compound  symmetry  system  theory  remark  result
the Al vacancy on Al-terminated L12 Al3Sc(210)  -  ideal cut, lowest-energy termination  r²SCAN + transition-state theory with r²SCAN vibrations  this method missed its lab check on pure metals' adatoms; its lowest form is 2 × Al vacancy plus Al adatom; a lower form of the defect may exist; uses lower magnetic states in which it wasn't relaxed; this ideal face wouldn't be stable in equilibrium  log10 of the single-defect diffusivity in the [001] direction in cm² s⁻¹ at 300 °C -7.0
Ti vacancy on Si-terminated C49 TiSi2(021)  -  unreconstructed surface  r²SCAN + transition-state theory with r²SCAN vibrations  this method missed its lab check on pure metals' adatoms; its lowest form is Si vacancy plus Ti vacancy plus Si adatom; a lower path may exist; another, rearranged cut of this plane is lower; this ideal face wouldn't be stable in equilibrium; an unusually large prefactor, for which the harmonic approximation is untested  log10 of the single-defect diffusivity in the [100] direction in cm² s⁻¹ at 300 °C -22.5; log10 of the mass-transfer surface diffusivity δs·Ds in cm^3/s along [100] at 100 °C, stoichiometric composition -51.1; log10 of the mass-transfer surface diffusivity δs·Ds in cm^3/s along [100] at 300 °C, stoichiometric composition -35.9; log10 of the mass-transfer surface diffusivity δs·Ds in cm^3/s along [100] at 400 °C, stoichiometric composition -31.7
yttrium silicide YSi  Cmcm  vacancy on the Y sublattice (V(Y))  RPBE + transition-state theory with r²SCAN vibrations  the same calculation in r2SCAN missed its lab check on diffusion in compounds  base-10 logarithm of the c-axis defect diffusivity in cm²/s at 300 °C -19.4
Si vacancy on the Lu/Si-terminated (001) surface of CrB-type LuSi  -  unreconstructed surface  r²SCAN + transition-state theory with r²SCAN vibrations  this method missed its lab check on pure metals' adatoms; may include the magnetism of the slab's underside; uses lower magnetic states in which it wasn't relaxed; this ideal face wouldn't be stable in equilibrium  log10[Dd (cm²/s)] across [100] at T = 300 °C -20.9; common logarithm of the surface mass-transport product δD (cm³/s) across [100] in stoichiometric material at 100 °C -53.3; common logarithm of the surface mass-transport product δD (cm³/s) across [100] in stoichiometric material at 300 °C -37.8; common logarithm of the surface mass-transport product δD (cm³/s) across [100] in stoichiometric material at 400 °C -33.5
intermetallic Ni2Al3  P-3m1  Al_Ni-V_Ni pair  RPBE + transition-state theory with r²SCAN vibrations  the same calculation in r2SCAN missed its lab check on diffusion in compounds; a lower path may exist  base-10 logarithm of the c-axis defect diffusivity in cm²/s at 300 °C -22.4
Ru adatom on hcp Ru(10-11)  -  without reconstruction, thermodynamically most stable termination  PBEsol + transition-state theory with r²SCAN vibrations  the same calculation in r2SCAN missed its lab check  log10[Dd (cm²/s)] across [010] at T = 300 °C -12.3; log10 δD_s (cm³/s) at 100 °C, ⊥ [010] -37.2; log10 δD_s (cm³/s) at 300 °C, ⊥ [010] -27.7; log10 δD_s (cm³/s) at 400 °C, ⊥ [010] -25.0
Al3Ir  P63/mmc  Al-Ir divacancy  PBEsol + transition-state theory with r²SCAN vibrations  the same calculation in r2SCAN missed its lab check on diffusion in compounds; a lower path may exist; may not be converged with the cell's size; the crystal distorts easily, so it may depend on the cell  base-10 logarithm of the c-axis defect diffusivity in cm²/s at 300 °C -27.3
Ni adatom on Ni/Si-terminated fluorite NiSi2(110)  -  unreconstructed surface  RPBE + transition-state theory with r²SCAN vibrations  the same calculation in r2SCAN missed its lab check on pure metals' adatoms; a lower path may exist; this ideal face wouldn't be stable in equilibrium  log10[Dd (cm²/s)] across [-110] at T = 300 °C -13.6